Crystal  Space group  System  Method  Computed VBM–CBM gap [eV]
Pt2Si  P63/mmc  in the Ni2Si lattice  r²SCAN  0.00
goethite (HFeO2)  Pnma  ↑↓↑↓ spin stacking of (010) planes  r2SCAN+rVV10  1.35
WSSe  -  2D slab, biaxial in-plane strain ε = +1.6%  PBE+SOC  1.35
Ga2In2AsSb3  Pm  (100) plane strained biaxially by -1%  r²SCAN  0.00